With r2SCAN on HSE06 geometries, we obtain for the Li_Ga-V_N complex in α-gallium(III) nitride (charge 0, spin 1/2, about Cs symmetry, nucleus: N with 4 Ga at 1.91 to 1.98 Å, 1.91 Å from the atom with the most spin, mean of 2 alike) (remark: this charge is never the stable one; in a test radical the isotropic part was over 25% off the all-electron value) a ¹⁴N isotropic hyperfine coupling constant of 8.50 MHz and a nitrogen-14 anisotropic hyperfine parameter (A∥ − a)/2 of 2.20 MHz. Calculations on the point defect Hg_Si in β-silicon nitride (charge -3, spin 1/2, about Cs symmetry, nucleus: N with 2 Si at 1.64 Å and 1 Hg at 2.42 Å, 2.42 Å from the atom with the most spin, mean of 2 alike) with PBEsol on HSE06 geometries (remark: this charge is never the stable one) yield a ¹⁴N isotropic hyperfine coupling constant of 4.09 MHz, a nitrogen-14 anisotropic hyperfine parameter (A∥ − a)/2 of 1.94 MHz, a ¹⁴N nuclear quadrupole coupling constant of -1.58 MHz and a site spin magnetisation (Voronoi-cell integration) of 0.039 electrons. With r2SCAN on HSE06 geometries, we obtain for the C_B-Mg_B complex in cubic boron nitride (charge -1, spin 1/2, about C1 symmetry, nucleus: N with 3 B at 1.49 to 1.50 Å, 2.09 Å from the atom with the most spin) (remark: this charge is never the stable one; in a test radical the isotropic part was over 25% off the all-electron value) a ¹⁴N isotropic hyperfine coupling constant of 73.8 MHz and a nitrogen-14 anisotropic hyperfine parameter (A∥ − a)/2 of 9.56 MHz. With r2SCAN on HSE06 geometries, we obtain for the Ca_Al-Ca_Al complex in wurtzite aluminum nitride (charge +1, spin 3/2, about C1 symmetry, nucleus: N with 3 Al at 1.90 to 1.95 Å and 1 Ca at 2.19 Å, 3.46 Å from the atom with the most spin) (remark: the ground state is unsure; in a test radical the isotropic part was over 25% off the all-electron value) a ¹⁴N isotropic hyperfine coupling constant of 14.2 MHz and a nitrogen-14 anisotropic hyperfine parameter (A∥ − a)/2 of 11.2 MHz.